Computed values

crystal; space group; system; theory; ⁶⁹Ga quadrupole coupling constant [MHz]; integrated spin magnetization in the atom's Voronoi volume [electrons]
wurtzite GaN; P63mc; B on Ga's site next to Cd on Ga's site, charge 0, spin 1/2, about C1 symmetry, nucleus: Ga with 4 N at 1.94 to 2.00 Å, 3.28 Å from the atom with the most spin; r2SCAN on HSE06 geometries; 6.85; -0.002